## aqueous cleavage of the Si-H bond of Si-H on the dimer of a nine-atom cage cut from Si(100) and capped with H (a cluster model of silicon) by HF2⁻, 3 further explicit waters, etchant at 1 mol/L, an alternative to the lowest path found, direct path with no adduct
PBE0-D3(BJ)/SMD//B3LYP-D4 results
remark: this method missed its lab check
Gibbs energy of activation at 25 °C taken as the largest increase from the reactants or any preceding minimum: 122.3 kJ/mol

## SiH2(SiH3)-F + OH⁻ (Si-F cleavage in water, cluster model of halogen-etched Si), 3 further explicit waters, etchant at 1 mol/L, associative path
LC-ωPBE-D3(BJ)/SMD//B3LYP-D4 results
remark: this method missed its lab check; rough, as its top isn't a saddle
Gibbs energy of activation at 25 °C taken as the largest increase from the reactants or any preceding minimum: 36.7 kJ/mol
log₁₀(k_TST/s⁻¹) per bond (25 °C, [etchant] = 1 M): 6.4

## the aqueous cleavage of the Ti-O bond of Ti(OH)2F-OTi(OH)3 (a cluster model of TiO2) by acid hydrolysis with H3O⁺, 3 further explicit waters, etchant at 1 mol/L, hydrolysis
r²SCAN-D4/SMD//B3LYP-D4 results
remark: this method missed its lab check; the metal has fewer neighbors than in many solids, so may react far more easily than its film; the metal may hold too few waters; ωB97M-V's barriers on metals are below measured ones; forms with a further bridge, which can be much lower, were left out
Gibbs energy of activation at 25 °C taken as the largest increase from the reactants or any preceding minimum: 33.8 kJ/mol
log₁₀(k_TST/s⁻¹) per bond (25 °C, [etchant] = 1 M): 6.9

## the aqueous cleavage of the Si-Cl bond of Si(OSiH3)2(OH)-Cl (a cluster model of SiO2 with leftover Cl) by HF2⁻, 3 further explicit waters, etchant at 1 mol/L, an alternative to the lowest path found, associative path
ωB97M-V/SMD//B3LYP-D4 results
remark: this method missed its lab check
Gibbs energy of activation at 25 °C taken as the largest increase from the reactants or any preceding minimum: 38.5 kJ/mol